Task: estimate the PBE result for the Sn4As3 (10-11) surface in R-3m (film thickness 7.0 Å).
Answer: vacuum work function 4.26 eV

Q: What does PBE+U give for Cu3AgO2 in R-3m (remark: doubtful: it relaxed to a cell whose proportions differ from the given one's by over 8%)?
A: The hole conductivity effective mass (directional harmonic mean) is 0.704 m_0, the maximum zone-centre vibrational frequency of the computational cell is 597.0 1/cm and the E_mix (ref. Cu2O and Ag2O, both Pn-3m) is -11.95 meV/atom.

Q: What does PBE give for a neutral Al-site vacancy (site 2 of 5) in WMoAl10 in P312 (36-atom host supercell)?
A: The mean radial displacement of the defect's first coordination shell (positive outward) is -0.040 angstrom and the largest atomic shift in the host crystal is 0.137 angstrom.

Task: estimate the PBEsol result for the Ti2Co4AgAl (100) surface in Cmmm (film thickness 6.0 Å).
Answer: γ_surf 2.45 J/m^2

Task: estimate the PBE+D3(BJ) result for the (10-10) surface of wurtzite ZnSe in P63mc (3.4 Å film).
Answer: IP 5.61 eV
Measurements on ZnSe (F-43m) find an ionisation energy of 6.76 eV.

Q: What does PBEsol give for InGaAl2O6 in R3?
A: The polycrystalline shear modulus in the Voigt-Reuss-Hill approximation is 101.3 GPa, the Hill Young's modulus EH is 262.0 GPa, the maximum zone-centre vibrational frequency of the computational cell is 677.9 1/cm, the E_mix (ref. InAlO3 and GaAlO3, both R32) is 3.947 meV/atom, the VRH Poisson's ratio is 0.293 and the polycrystalline P-wave velocity is 7.820 km s⁻¹.

Q: What does PBE give for the InGaAsSb (11-20) surface in R3m (film thickness 4.3 Å)?
A: The IP is 5.02 eV.

Q: What does PET-MAD-S 1.6 (machine-learned potential) give for a neutral Ti-site vacancy (site 1 of 2) in HfTi3Si8 in C222 (24-site supercell, all Δμ = 0 relative to the elemental phases)?
A: The E_f is 4.02 eV.

Task: estimate the r²SCAN result for zircon-type scandium arsenate.
Answer: heat of formation -2.48 eV/atom

Q: What does PBE give for CsRbCu2Hf2N4 in I-42m?
A: The heat of formation is -0.56 eV/atom.

Q: What does WC give for a neutral Ti antisite on the Si site (7-fold site) in TiNiSi4 in R-3m (24-site supercell, all Δμ = 0 relative to the elemental phases) (remark: doubtful: it includes the strain energy of another functional's geometry)?
A: The E_f is 1.66 eV.

Task: estimate the PBEsol result for Mn3CuC in R-3m.
Answer: mean atomic volume 10.8 A^3/atom

Task: estimate the r²SCAN result for Pb substituting for As in Tl2As2SnS6 in P-3 (1 in 6).
Answer: cell spin magnetic moment 0.998 μ_B and maximum atom-resolved spin moment 0.074 μ_B

Task: estimate the PBEsol result for Si at the As position (next to 3 Hf and 6 Ru) in Hf3Ru3As2P in P3 (1/6 substitution).
Answer: lattice constant a 6.461 angstrom, lattice parameter c 3.829 angstrom, average distance from the dopant site to its 9 nearest neighbors 2.545 angstrom and volume change per atom -0.538 %

Q: What does r²SCAN give for the ZrTiSi2 (010) surface in P2_1/m (film thickness 7.4 Å)?
A: The DOS near EF (about ±0.2 eV) is 0.510 states/eV per atom.

Task: estimate the PBE result for the wurtzite zinc sulfide (11-20) surface (film thickness 3.8 Å).
Answer: average nearest-neighbor distance ⟨dNN⟩ 2.266 angstrom, slab thickness between the outermost nuclei 2.174 angstrom and shortest nearest-neighbor distance 2.266 angstrom

Task: estimate the HSE06 result for Pb at the Al position in MgScAlO4 in R3m (1/4 substitution).
Answer: computed largest spacing between adjacent energy levels near the Fermi level 2.124 eV, computed HOMO-LUMO gap 0.533 eV and maximum atom-resolved spin moment 0.186 μ_B

Q: What does rSCAN give for the (010) surface of lithium hafnate (Li2HfO3) in C2/c (film thickness 8.9 Å)?
A: The computed Eg is 3.74 eV.

Q: What does MACE-MPA-0+D3(BJ) (machine-learned potential) give for a 2D sheet of BiInSe3 in R3m (thickness of 2 layers)?
A: The cleavage energy Ecl is 0.38 J/m^2.

Task: estimate the MS2 result for Ga substituting for Si in WSiC2 in P63mc (1 in 8).
Answer: DOS near EF (about ±0.4 eV) 0.364 states/eV per atom

Task: estimate the PBEsol result for the WRuO4 (100) surface in P-42_1m (film thickness 7.1 Å).
Answer: electron affinity 5.68 eV

Task: estimate the LDA result for the (11-20) surface of CdHgSSe in P3m1 (8.4 Å film).
Answer: electron affinity 4.72 eV

Task: estimate the MACE-MPA-0 (machine-learned potential) result for MnCoPdNi in Pmm2.
Answer: compression modulus 163 GPa

Task: estimate the PET-OMAD-S (machine-learned potential) result for the Ga3Al2As5 (11-20) surface in R3m (film thickness 8.1 Å).
Answer: γ_surf 0.69 J/m^2

Q: What does PBEsol give for W at the Mo position (site 2 of 2) in delta-molybdenum mononitride in P6_3mc (1/16 substitution)?
A: The energy of substitution is 0.37 eV.

Q: What does r²SCAN give for the (010) surface of Ge5STe4 in Cm (6.1 Å film)?
A: The electron affinity is 4.26 eV.

Task: estimate the r²SCAN+D3(BJ) result for a (110)-oriented film of lithium iodide (LiI) (thickness ≈ 10 Å, Ag substituted for the outermost Li).
Answer: electron affinity 3.81 eV

Task: estimate the SevenNet-0 (machine-learned potential) result for calcium oxide (CaO).
Answer: heat of formation -2.99 eV/atom
Measurements on it find a formation enthalpy of -634.9 kJ/mol (cubic, 298 K).

Q: What does PBE give for the Ti4CS (100) surface in I-4m2 (film thickness 6.7 Å)?
A: The vacuum work function is 3.50 eV.

Task: estimate the PBEsol+D3 result for a sheet of Al2SeS in R3m (1 layer) (remark: doubtful).
Answer: electron affinity 4.35 eV

Task: estimate the PBE result for Pb at the In position in InAlPSb in P3m1 (1/9 substitution).
Answer: DOS near EF (about ±0.4 eV) 0.184 states/eV per atom

Q: What does PBE give for the CaFCl (11-20) surface in P6_3/mmc (film thickness 7.9 Å)?
A: The electron affinity is 1.75 eV.